Calculated properties

DFT-r2SCAN predicts that a Zn atom (bonded to 4 O at 1.94 to 2.03 Å) in a-In-Zn-O (cation ratio In:Zn = 1:5) (defect-free, quenched sample 3) (remark: such values missed their lab check; a learned potential made the glass) has a quadrupole coupling C_Q of ⁶⁷Zn of 10.6 MHz and a field-gradient asymmetry η of 0.68.

PBEsol ΔSCF on r2SCAN+rVV10 geometries predicts that a C atom (bonded to 3 H and N; one of 6 alike) of intact adsorbed ZrCp(NMe2)3 on a-Al2O3 (7.2 OH/nm²) (coverage 0.45 per nm²) (remark: not checked against measurements; one small patch, and a learned potential made the glass; the surface is metastable, as it has a lower form; at best metastable, as a reacted form is lower; a bond of the surface opens) has a core-level C 1s binding-energy shift (relative to C bonded to 3 H and N in gaseous ZrCp(NMe2)3) of -0.01 eV.